DFT results

Task: estimate the DFT-r2SCAN result for Ca2Pd3Ge(01-12) surface (space group No. 166) (half a plane of PdGe termination above Ca).
Answer: tensile surface stress averaged over directions 1.6 N/m